DFT results

DFT-r2SCAN predicts that Ag4Zn5Al2 (P2/m) has a calculated band gap of 0.0 eV.

r2SCAN+rVV10 shifted to the HSE06 gap predicts that C18H20N2S2 (P-1) has a refractive index at long wavelengths of 1.87, an electronic permittivity of 3.50, a refractive index at 589 nm of 1.94, a birefringence at long wavelengths of 0.460, a birefringence at 589 nm of 0.541 and a Abbe number of 16.